We ran r2SCAN+rVV10 on rocksalt-structured ZnO with substitutional Mg at a cation fraction of 8.33% (stress-free, one quasi-random Zn44Mg4O48 cell) (remark: this method missed its lab check) and found that its energy relative to the wurtzite phase is 118.3 meV per formula unit. When rock-salt Al0.75Sc0.25N co-doped with 8.33 at.% Zn and 8.33 at.% Si (cation basis) (stress-free, one quasi-random Al28Sc12Si4Zn4N48 cell) is calculated with DFT (LDA) (remark: the same calculation in r2SCAN+rVV10 missed its lab check), the energy relative to the wurtzite phase is 147.8 meV per formula unit. When planar-constrained hexagonal h-AlN with 12.5% of the cations replaced by Zn and 12.5% by Hf (stress-free, one quasi-random Al36Zn6Hf6N48 cell) is calculated with DFT-PBEsol (remark: not checked against measurements), the energy relative to the wurtzite phase is 134.0 meV per formula unit. When sphalerite-structure Al0.75Sc0.25N:Gd (8.33 at.% of cations) (stress-free, one quasi-random Al32Sc12Gd4N48 cell) is calculated with r2SCAN+rVV10 (remark: not checked against measurements), the energy relative to the wurtzite phase is 114.4 meV per formula unit.